{"formula": "NbCu4", "sg": "I4/m", "xc": "MS1", "formation energy [eV per atom]": 0.09}
{"formula": "RhBiSe", "sg": "P213", "xc": "AM05", "remark": "doubtful: it includes the strain energy of another functional's geometry", "formation energy [eV per atom]": -0.41}